{"formula": "decomposition of H₂O* to OH* + H* on the (101̄5) surface of ruthenium precovered with ethylbenzene at 1.8 molecules per square nanometer", "case": "1.69 nm² cell, PhEt: ethylbenzene", "xc": "harmonic transition-state theory on optB88-vdW//rev-vdW-DF2", "remark": "the same calculation in rev-vdW-DF2 missed its lab check on clean surfaces' barriers", "log10 of the forward rate constant in s⁻¹ (200 °C)": 7.4, "log10 of the forward rate constant in s⁻¹ (300 °C)": 8.4, "log10 of the forward rate constant in s⁻¹ (400 °C)": 9.0, "log10 of the backward rate constant in s⁻¹ (300 °C, per site at unit coverages)": 0.2}
{"formula": "the reaction Ni(acac)2* → Ni(CH3C(O)CHC(CH2)O)(acac)* + H* on Ni/Si-terminated NiSi(111) precovered with 1.3 acac per nm²", "case": "1.54 nm² cell, acac: acetylacetonate", "xc": "harmonic transition-state theory on rev-vdW-DF2", "remark": "this method missed its lab check on clean surfaces' barriers; may be too fast, as any rise to the separated fragments isn't counted", "log10 of the forward rate constant in s⁻¹ (200 °C)": 1.8, "log10 of the forward rate constant in s⁻¹ (300 °C)": 3.7, "log10 of the forward rate constant in s⁻¹ (400 °C)": 5.0, "log10 of the reaction probability per collision from the gas (300 °C, if the layer doesn't block it)": -1.6}
{"formula": "reaction Rh(cod)(Cp)* → Rh(Cp)* + cod* on Rh(111) precovered with 5.1 H per nm²", "case": "1.57 nm² cell, cod: 1,5-cyclooctadiene", "xc": "harmonic transition-state theory on optB88-vdW//rev-vdW-DF2", "remark": "the same calculation in rev-vdW-DF2 missed its lab check on clean surfaces' barriers; DFT didn't follow the whole path; may be too fast, as any rise to the separated fragments isn't counted", "log10 of the forward rate constant in s⁻¹ (200 °C)": -0.5, "log10 of the forward rate constant in s⁻¹ (300 °C)": 2.1, "log10 of the forward rate constant in s⁻¹ (400 °C)": 3.9}
{"formula": "dissociation of adsorbed HCOOH to adsorbed HCOO and H on Ir(211) with 1.6 preadsorbed acetylacetonate ligands per nm²", "case": "1.82 nm² cell, acac: acetylacetonate", "xc": "harmonic transition-state theory on rev-vdW-DF2", "remark": "this method missed its lab check on clean surfaces' barriers; the layer rearranges into a lower form than its reference; the layer has a lower arrangement that the search missed; counts from the reactant's rearranged layer; the top may be too high, as its layer is in a higher form than the reactant's; the search may have missed a lower arrangement of the layer", "log10 of the forward rate constant in s⁻¹ (200 °C)": 11.2, "log10 of the forward rate constant in s⁻¹ (300 °C)": 11.5, "log10 of the forward rate constant in s⁻¹ (400 °C)": 11.7, "log10 of the backward rate constant in s⁻¹ (300 °C, per site at unit coverages)": 0.2}
{"formula": "C₂H₄* dissociation to 2 CH₂* on the Al termination of NiAl(100)", "xc": "harmonic transition-state theory on RPBE//rev-vdW-DF2", "log10 of the forward rate constant in s⁻¹ (200 °C)": -4.2, "log10 of the forward rate constant in s⁻¹ (300 °C)": -1.1, "log10 of the forward rate constant in s⁻¹ (400 °C)": 1.0, "log10 of the backward rate constant in s⁻¹ (300 °C, per site at unit coverages)": -4.7, "log10 of the reaction probability per collision from the gas (300 °C)": -6.9}
{"formula": "reaction MoCp(CO)2(NO)* + O* → MoCp(CO)(NO)* + CO2* on Mo(321) precovered with 10.8 O per nm²", "case": "1.67 nm² of surface per periodic cell", "xc": "harmonic transition-state theory on RPBE//rev-vdW-DF2", "remark": "the barrier may be too high, as the path starts above the reactants' lowest state; the layer rearranges into a higher form than its reference, and a lower one may exist; may be too fast, as any rise to the separated fragments isn't counted", "log10 of the forward rate constant in s⁻¹ (200 °C, per site at unit coverages)": -14.4, "log10 of the forward rate constant in s⁻¹ (300 °C, per site at unit coverages)": -9.6, "log10 of the forward rate constant in s⁻¹ (400 °C, per site at unit coverages)": -6.2}
{"formula": "reaction Cu(CH3C(O)CHC(CH2)O)(P(CH3)3)* → Cu(P(CH3)3)* + CH3C(O)CHC(CH2)O* on Al/Cu-terminated θ-CuAl2(101)", "xc": "harmonic transition-state theory on rev-vdW-DF2", "remark": "this method missed its lab check on barriers; the saddle has no imaginary mode on a rigid slab; DFT didn't follow the whole path; an earlier saddle may be higher", "log10 of the forward rate constant in s⁻¹ (200 °C)": 8.6, "log10 of the forward rate constant in s⁻¹ (300 °C)": 9.5, "log10 of the forward rate constant in s⁻¹ (400 °C)": 10.0, "log10 of the backward rate constant in s⁻¹ (300 °C, per site at unit coverages)": 2.5}